{"formula": "Tb2Al3C3H2", "sg": "P63/mmc", "xc": "DFT (r2SCAN)", "E_form [eV per atom]": -0.51}